{"formula": "Ni5Si", "sg": "Pmmn", "case": "no spin", "xc": "PBEsol", "lattice parameter along the a axis [Å]": 3.487, "b [Å]": 7.293, "cell parameter along the c axis [Å]": 4.884, "density ρ [g/cm3]": 8.597, "average distance from each atom to its closest neighbor [Å]": 2.420}
{"formula": "C2H6Cd", "sg": "P21/c", "case": "at 2 GPa", "xc": "vdW-DF", "conduction-band effective mass [m0]": 0.80}
{"formula": "LuAgCuAl", "sg": "F-43m", "xc": "SCAN", "electronic density of states near the Fermi level (within about 0.2 eV) [states/eV per atom]": 0.350, "average v_F [10⁵ m/s]": 7.029}
{"formula": "CaCoNiSi2", "sg": "I-4", "xc": "SevenNet-0 (machine-learned potential)", "incompressibility [GPa]": 109}
{"formula": "MgCe2FeO6", "sg": "C2/m", "case": "at 6 GPa", "xc": "PBEsol", "remark": "doubtful", "maximum site-projected spin moment [μB]": 0.000, "electronic density of states near the Fermi level (within about 0.2 eV) [states/eV per atom]": 1.145, "spin polarization around the Fermi energy [%]": -78.71}
{"formula": "NaAlSiSe4", "sg": "I-4", "xc": "HSE06", "calculated band-gap energy [eV]": 3.80}
{"formula": "Zr2MnSi2", "sg": "C2/m", "xc": "r²SCAN+rVV10", "calculated band-gap energy [eV]": 0.00}
{"formula": "Na2MgSnCl6", "sg": "R3", "xc": "PET-OMat-S (machine-learned potential)", "isotropic shear modulus μ (Hill approximation) [GPa]": 10.78, "E_VRH [GPa]": 28.60, "stiffness matrix element C11 [GPa]": 41.64, "stiffness matrix element C12 [GPa]": 20.12, "stiffness matrix element C13 [GPa]": 21.49, "stiffness matrix element C33 [GPa]": 38.46}